First-principles data

Calculations on the barium silver rhodium fluoride BaAgRhF6 [P312, trigonal] with DFT-r2SCAN yield a shear modulus of 11.5 GPa, a Young's modulus of 32.3 GPa, a Poisson ratio of 0.40, a density of 4.87 g/cm³, a hydrostatic bulk modulus of 49.9 GPa and a universal anisotropy index of 3.0.

Calculations on the scandium rhodium silicide ScRhSi [Pnma, orthorhombic] with DFT-r2SCAN yield a shear modulus of 82.1 GPa, a Young's modulus of 210 GPa, a Poisson ratio of 0.28, a density of 6.12 g/cm³, a hydrostatic bulk modulus of 158 GPa and a universal anisotropy index of 0.25.

Calculations on LaO(O2) [Cmcm, orthorhombic] with DFT-r2SCAN yield a shear modulus of 37.8 GPa, a Young's modulus of 101 GPa, a Poisson ratio of 0.33, a density of 5.76 g/cm³, a hydrostatic bulk modulus of 92.9 GPa and a universal anisotropy index of 2.7.

Calculations on intermetallic Zr3CoGa3 [C2/m, monoclinic] with DFT-r2SCAN yield a shear modulus of 72.4 GPa, a Young's modulus of 181 GPa, a Poisson ratio of 0.25, a density of 7.18 g/cm³, a hydrostatic bulk modulus of 122 GPa and a universal anisotropy index of 0.40.

Calculations on Ti5Si3C [P6_3/mcm, hexagonal] with DFT-r2SCAN yield a shear modulus of 119 GPa, a Young's modulus of 286 GPa, a Poisson ratio of 0.20, a density of 4.50 g/cm³, a hydrostatic bulk modulus of 160 GPa and a universal anisotropy index of 0.08.

With DFT-r2SCAN, we obtain for intermetallic Ba8Ni2Au [C2/m, monoclinic] a shear modulus of 6.0 GPa, a Young's modulus of 15.8 GPa, a Poisson ratio of 0.31, a density of 4.39 g/cm³, a hydrostatic bulk modulus of 13.1 GPa and a universal anisotropy index of 1.4.

With DFT-r2SCAN, we obtain for intermetallic CaMg3Ag4 [P4/mmm, tetragonal] a shear modulus of 24.9 GPa, a Young's modulus of 65.5 GPa, a Poisson ratio of 0.31, a density of 5.68 g/cm³, a hydrostatic bulk modulus of 58.7 GPa and a universal anisotropy index of 1.1.

Calculations on intermetallic Mg2MnPt9 [P4/mmm, tetragonal] with DFT-r2SCAN yield a shear modulus of 87.2 GPa, a Young's modulus of 230 GPa, a Poisson ratio of 0.32, a density of 17.1 g/cm³, a hydrostatic bulk modulus of 212 GPa and a universal anisotropy index of 0.42.

With DFT-r2SCAN, we obtain for intermetallic Sc3Ni4Al2 [C2/m, monoclinic] a shear modulus of 42.6 GPa, a Young's modulus of 113 GPa, a Poisson ratio of 0.33, a density of 5.04 g/cm³, a hydrostatic bulk modulus of 102 GPa and a universal anisotropy index of 0.96.

Calculations on ScHf2NiIr2Al3 [Amm2, orthorhombic] with DFT-r2SCAN yield a shear modulus of 56.9 GPa, a Young's modulus of 153 GPa, a Poisson ratio of 0.34, a density of 10.4 g/cm³, a hydrostatic bulk modulus of 158 GPa and a universal anisotropy index of 4.3.

With r²SCAN+U, we obtain for NaCoH2BP2O9 [P21/c] a shear modulus of 33.3 GPa, a Young's modulus of 85.2 GPa, a Poisson ratio of 0.28, a density of 2.94 g/cm³, a hydrostatic bulk modulus of 61.5 GPa and a universal anisotropy index of 0.62. In the lab, NaCoH2BP2O9 (monoclinic) shows a density of 2.905 g/cm³ (calculated from X-ray cell).

Calculations on intermetallic Ti4MnCo5 [P4/mmm, tetragonal] with DFT-r2SCAN yield a shear modulus of 93.2 GPa, a Young's modulus of 234 GPa, a Poisson ratio of 0.26, a density of 6.88 g/cm³, a hydrostatic bulk modulus of 161 GPa and a universal anisotropy index of 0.04.